DFT results

| Formula | Space group | System | Theory | Calculated band gap Eg [eV] |
|---|---|---|---|---|
| CsRbPdSe2 | C2/m | - | HSEsol | 1.91 |
| (010) CaRh2B2 surface | No. 70 | t_film = 6.9 Å | HSE06 hybrid DFT | 0.00 |